Calculated properties

[DD-RSH-CAM] GaAlSb₂ (space group P4̄m2), Ti replacing Al, an ordered alloy: distance between Ti and its nearest neighbor Sb in the 0 charge state = 2.74 angstrom, Ti off-site displacement, q = 0 = 0.04 angstrom, distance between Ti and its nearest neighbor Sb in the -1 charge state = 2.76 angstrom, Ti off-site displacement, q = -1 = 0.02 angstrom